First-principles data

Task: estimate the r²SCAN+rVV10 result for Pb5HfO8 (P2/m).
Answer: heat of formation -1.77 eV/atom